Task: estimate the DFT-r2SCAN result for tetragonal Cu3Au2(105) [I4/mmm, no. 139] (slab: large) (remark: relaxed again to a c axis 16% shorter than its try's).
Answer: F adsorption energy (r2SCAN) -0.513 eV

Q: What does DFT-r2SCAN give for hexagonal GaZr6N4(0001) [P6_3/mmc, no. 194] (slab: large)?
A: The F adsorption energy (r2SCAN) is -3.153 eV.

Task: estimate the DFT-r2SCAN result for cubic Cu7Ge(111) [Fm-3m, no. 225].
Answer: F adsorption energy (r2SCAN) -0.401 eV

Q: What does DFT-r2SCAN give for tetragonal Ti3PdO(001) [I4/mcm, no. 140]?
A: The F adsorption energy (r2SCAN) is -2.696 eV.

Task: estimate the DFT-r2SCAN result for cubic ZrW2 [Fd-3m, no. 227].
Answer: F adsorption energy (r2SCAN) -2.684 eV

Task: estimate the DFT-r2SCAN result for tetragonal Ti2WIn(001) [P4/mmm, no. 123].
Answer: F adsorption energy (r2SCAN) -2.271 eV

Q: What does DFT-r2SCAN give for cubic HfCo4Al(111) [F-43m, no. 216]?
A: The F adsorption energy (r2SCAN) is -1.622 eV.

Task: estimate the DFT-r2SCAN result for monoclinic Ti5TaC5 [Cm, no. 8] (slab: large) (remark: −2.49 eV on another face).
Answer: F adsorption energy (r2SCAN) -2.25 eV

Q: What does DFT-r2SCAN give for rhombohedral Hf2Ta2C3(10-17) [R-3m, no. 166] (slab: large)?
A: The F adsorption energy (r2SCAN) is -2.371 eV.

Task: estimate the DFT-r2SCAN result for hexagonal HfCoGa(11-21) [P-62m, no. 189].
Answer: F adsorption energy (r2SCAN) -2.282 eV

Q: What does DFT-r2SCAN give for hexagonal Ti5Ga3O(10-10) [P6_3/mcm, no. 193] (slab: large)?
A: The F adsorption energy (r2SCAN) is -3.025 eV.

Task: estimate the DFT-r2SCAN result for monoclinic Sc2Zr3N4(010) [C2/m, no. 12] (slab: large).
Answer: F adsorption energy (r2SCAN) -2.455 eV

Q: What does DFT-r2SCAN give for tetragonal NbGeSb(001) [P4/nmm, no. 129]?
A: The F adsorption energy (r2SCAN) is -0.207 eV.

Q: What does DFT-r2SCAN give for tetragonal SrNb4O6(001) [P4/mmm, no. 123]?
A: The F adsorption energy (r2SCAN) is -2.624 eV.

Q: What does DFT-r2SCAN give for orthorhombic PuMnAl2(112) [Cmcm, no. 63]?
A: The F adsorption energy (r2SCAN) is -1.487 eV.

Q: What does DFT-r2SCAN give for tetragonal TbFe8Al4(100) [I4/mmm, no. 139]?
A: The F adsorption energy (r2SCAN) is -2.066 eV.

Task: estimate the DFT-r2SCAN result for tetragonal Ti4WIr3 [I4/mmm, no. 139] (remark: −2.39 eV on another face).
Answer: F adsorption energy (r2SCAN) -1.396 eV

Q: What does DFT-r2SCAN give for Cu6Ge [R-3m]?
A: The F adsorption energy (r2SCAN) is -0.427 eV.

Task: estimate the DFT-r2SCAN result for the (217) surface of Fe3Co4 [I4/mmm] (slab: large).
Answer: F adsorption energy (r2SCAN) -1.469 eV

Q: What does DFT-r2SCAN give for orthorhombic HfTiSb(210) [Pnma, no. 62]?
A: The F adsorption energy (r2SCAN) is -2.579 eV.

Task: estimate the DFT-r2SCAN result for tetragonal Zr2TiAl3(110) [P4/mmm, no. 123] (slab: large).
Answer: F adsorption energy (r2SCAN) -1.993 eV

Q: What does DFT-r2SCAN give for the (110) surface of Zr2Cu [I4/mmm]?
A: The F adsorption energy (r2SCAN) is -2.995 eV.

Task: estimate the DFT-r2SCAN result for hexagonal GaTi3N2(10-10) [P6_3/mmc, no. 194].
Answer: F adsorption energy (r2SCAN) -2.044 eV

Task: estimate the DFT-r2SCAN result for the (021) surface of Hf2ZrO [Cc].
Answer: F adsorption energy (r2SCAN) -3.242 eV